DFT results

[DFT-r2SCAN] NaAlS₂ (space group #15): mean bond length between the Na site and its 6 nearest neighbours = 2.980 Å
[DFT-r2SCAN] RbNaSb₂S₄ (space group #5): mean bond length between the Na site and its 6 nearest neighbours = 3.183 Å